Calculated properties

According to r2SCAN + T-matrix, a beryllium substitutional on gallium (BeGa) in wurtzite GaN (in the q = -1 charge state) (remark: not checked against measurements; the defect's scattering is probably a little low; a weak resonance can come from the cell's size) has a phonon frequency at the scattering resonance of 7.8 THz.
According to r2SCAN, an O atom (bonded to 2 In, 1 Ga and 1 Zn; 3.64 Å from the defect) at interstitial H (charge -1; as a hydroxyl; nearest metals Zn at 2.5 Å, Zn at 2.6 Å, In at 2.6 Å, In at 2.8 Å and Ga at 2.9 Å) in amorphous InGaZnO₄ (remark: not checked against measurements; a learned potential made the glass; metals trap two of the electrons, and in HSE06 such forms are almost never as stable as charge +1; includes a lasting rearrangement of the glass; without the cell's charged background, about 0.2 eV higher per unit of positive charge; with the core hole its sign may differ) has an initial-state O 1s core-level binding energy shift relative to the O average in the defect-free film of -0.09 eV and an initial-state contribution to the O 1s binding energy shift, referenced to the same atom with no defect present of -0.16 eV.
At the harmonic transition-state theory on optB88-vdW//rev-vdW-DF2 level, the reaction Ru(dmbd)* + O* → Ru(CH3C(CH)C(CH2)CH3)* + OH* on Ru(0001) (dmbd: 2,3-dimethylbutadiene) (remark: the same calculation in rev-vdW-DF2 missed its lab check on barriers) shows a log10 of the site-normalized forward rate constant in s⁻¹ at unit coverages, 200 °C of -4.2, a log10 of the site-normalized forward rate constant in s⁻¹ at unit coverages, 300 °C of -1.2, a log10 of the site-normalized forward rate constant in s⁻¹ at unit coverages, 400 °C of 0.9 and a common logarithm of the rate constant of the back reaction in s⁻¹ per site, at 300 °C and unit coverages of 4.5.
At the LAK on r2SCAN geometries level, an O atom (bonded to 3 In and 1 Zn; 3.58 Å from the defect) at interstitial H (charge -1; as a hydroxyl; nearest metals Zn at 2.5 Å, Ga at 2.5 Å, Zn at 2.5 Å, In at 2.6 Å and In at 2.8 Å) in amorphous In-Ga-Zn-O (In:Ga:Zn = 3:1:1) (remark: such values missed their lab check; a learned potential made the glass; it may ionize in a larger cell; metals trap two of the electrons, and in HSE06 such forms are almost never as stable as charge +1; includes a lasting rearrangement of the glass; the sign means little, as η is near 1) shows an oxygen-17 quadrupolar coupling C_Q of -2.28 MHz.
According to HSE06 ΔSCF on r2SCAN+rVV10 geometries, a Hf atom (bonded to 4 N, and to 2 O of the surface) of intact adsorbed Hf(NMe2)4 on bare (1̄11) surface of monoclinic HfO₂ (surface concentration Γ = 0.76 nm⁻²) (remark: not checked against measurements; less sure for a transition metal in a compound) has a shift of the Hf 4f7/2 core-electron binding energy (CEBE) from that of Hf bonded to 4 N in an isolated Hf(NMe2)4 molecule of 0.37 eV.
At the rev-vdW-DF2 level, one Cl-for-Si substitution 4.5 Å deep in IrSi(011) with Si termination (lattice constants ordered b < a < c) (remark: this method missed its lab check on pure metals; a whole plane shifted sideways, so it may depend on the slab's size) shows an energy to replace one silicon atom with chlorine, referred to gaseous HCl less half a molecule of H₂ and to solid silicon of 4.07 eV.
At the LDA level, HfO₂ in the polar orthorhombic Pca2_1 structure doped with Si at 3.12% of cation sites and containing uncompensated O vacancies at 1.56% of O sites (zero stress, single Hf₃₁SiO₆₃ SQS cell, homogeneous polarization switching with polar and spacer layers interchanged) (remark: the same calculation in r2SCAN+rVV10 missed its lab check; another path to the same state is lower; real films switch at far lower fields) shows a theoretical intrinsic coercivity from the steepest slope of the polarization-reversal path, forward of 21.3 MV/cm and an Ec (intrinsic, max. path slope, backward) of 13.4 MV/cm.
According to HSE06, HfCuSi2 (P4/nmm) (r2SCAN structure) has a G/A (ballistic) across (001) of 0.400 ×10¹⁵ S/m², a G/A (ballistic) across (100) of 0.570 ×10¹⁵ S/m², a G/A (ballistic) across (110) of 0.523 ×10¹⁵ S/m², a G/A (ballistic) across (101) of 0.559 ×10¹⁵ S/m² and a G/A (ballistic) across (111) of 0.524 ×10¹⁵ S/m².
At the r2SCAN level, Si on Al's site in NiAl (Pm-3m) (rich limits set by the pure elements or spontaneous vacancies, ignoring other compounds) (remark: not checked against measurements) shows a Si impurity formation energy in the Ni-rich limit, referenced to bulk Si of -0.96 eV and a Si impurity formation energy in the Al-rich limit, referenced to bulk Si of 0.10 eV.
At the r2SCAN level, the Ti-terminated rock-salt TiN(111)/fcc Al(111) interface (stacking listed from the bottom, up to 3% strain, close-packed rows aligned) (remark: this method missed its lab check; an idealized interface) shows an adhesion work Wa of Al on underlying TiN of 4.17 J/m^2.
At the HSE06 level, interstitial lithium paired with zinc on a lattice site (Liᵢ–Zn_Si) in diamond cubic Si (Fd3̄m, No. 227) (ground-state configuration in each charge state) shows a ΔEf (q = -1, EF = E_VBM) at a hydrostatic volume change ΔV/V0 = -1.5% of 68 meV, a ΔEf (q = -1, EF = E_VBM) at a hydrostatic volume change ΔV/V0 = +1.5% of -69 meV, a change in defect formation energy at -2% biaxial strain in the (001) plane, most favorable orientation, charge state -1, Fermi level at the VBM of 16 meV, a change in defect formation energy at +2% biaxial strain in the (001) plane, most favorable orientation, charge state -1, Fermi level at the VBM of -287 meV, a formation energy at -1% strain under [110] uniaxial stress relative to the unstrained crystal, charge state -1, energetically most favourable orientation, Fermi level at the valence band maximum of -53 meV and a formation energy at +1% strain under [110] uniaxial stress relative to the unstrained crystal, charge state -1, energetically most favourable orientation, Fermi level at the valence band maximum of -72 meV.
According to harmonic transition-state theory on r2SCAN+rVV10//rev-vdW-DF2, H atom transfer from adsorbed CH₃N(CH₂)CH₃ to the Al-terminated Al₃Ti(110) surface, leaving CH₃N(CH)CH₃* (remark: the same calculation in rev-vdW-DF2 missed its lab check on barriers) has a log10 of the forward rate coefficient in s⁻¹ at 200 °C of 4.0, a log10 of the forward rate coefficient in s⁻¹ at 300 °C of 5.6, a log10 of the forward rate coefficient in s⁻¹ at 400 °C of 6.7 and a common logarithm of the rate constant of the back reaction in s⁻¹ per site, at 300 °C and unit coverages of 9.9.